Simulation summary

Crystal	Symmetry	Theory	Result
Ba2RhGe	R3m	r2SCAN+rVV10	ρλ product along the least favorable axis 157 ×10⁻¹⁶ Ω m²
AlPtYb	Pnma	r2SCAN	electric field gradient V_zz at Pt 23.3 ×10²¹ V/m²; asymmetry parameter of the electric field gradient at Pt 0.16